AlBN2 (P3m1, no. 156) / rev-vdW-DF2 / volume: 7.9 Å³ per atom
TaCrMoC3 (P3m1) / MACE-MPA-0 (machine-learned potential) / volume: 10.0 Å³ per atom